Calculated properties

| Crystal | Space group | Functional | Vzz at the Al nucleus [×10²¹ V/m²] | (Vxx − Vyy)/Vzz at the Al site | Magnitude of e²qQ/h at the Al site [MHz] | Frequency of the uppermost Al NQR line [MHz] |
|---|---|---|---|---|---|---|
| tetragonal Co3Ni12Al | P4/mmm, #123 | DFT-r2SCAN | -0.11 | 0.00 | 0.381 | 0.114 |